First-principles data

With r²SCAN, we obtain for the thallium scandium aluminum fluoride Tl2ScAlF8 [I4/mmm] (remark: doubtful: the cell and its end members may not have kept one structure) a ΔE_mix vs. P4/mmm TlAlF4 and P4/mmm TlScF4 of -9.232 meV/atom.